| Compound | Case | Functional | Remark | Arrhenius activation energy of molecular desorption (250 °C) [eV] | Log10 of the prefactor of molecular desorption in s⁻¹ (250 °C) | Log10 of the rate constant of molecular desorption in s⁻¹ (150 °C) | Log10 of the rate constant of molecular desorption in s⁻¹ (250 °C) | Log10 of the rate constant of molecular desorption in s⁻¹ (350 °C) |
|---|---|---|---|---|---|---|---|---|
| clean (110) surface of molybdenum | Mo(CO)6 adsorbed on a full inhibitor layer of N,N-dimethylaniline (bound by PhNMe2 → C8H10N* + ½ H2; 2.0 per nm²), 1.54 nm² cell | transition-state theory on r2SCAN+rVV10 | not checked against measurements; with estimated vibrations | 0.51 | 16.4 | 10.4 | 11.5 | 12.3 |